First-principles data

PbAuY (No. 216) was studied in PBE, where its density equals 10.19 g cm⁻³, its E_hull (compound itself excluded from the hull) equals -66 meV per atom, its cohesive energy equals 4.09 eV atom⁻¹ and its density of states at the Fermi energy equals 0.07 per eV per atom. In2K (No. 74) was studied in r²SCAN, where its density equals 4.66 g cm⁻³, its cohesive energy equals 2.16 eV atom⁻¹ and its density of states at the Fermi energy equals 0.63 per eV per atom.